Simulation summary

r²SCAN predicts that the point defect Be_Ge in argutite (GeO₂) has a net atomic charge of Be from Bader analysis, defect charge state 0 of 1.79 e, a net atomic charge of Be from Bader analysis, defect charge state -1 of 1.80 e and a net atomic charge of Be from Bader analysis, defect charge state -2 of 1.80 e.